Computed values

At the HSE06 level, polar orthorhombic (Pca21) HfO₂ with Ca on 3.12% of the cation sites and W on 3.12% of the cation sites (zero stress, single Hf₃₀CaWO₆₄ SQS, single domain, axis 1 ∥ long axis, axis 3 ∥ P (fluorite reference)) (remark: not checked against measurements) shows a d33 of -1.7 pm/V, a d31 of -6.4 pm/V, a d32 of -1.3 pm/V, a d15 of -4.6 pm/V, a d24 of 5.6 pm/V and a d33,f with in-plane substrate clamping, along c of -3.58 pm/V.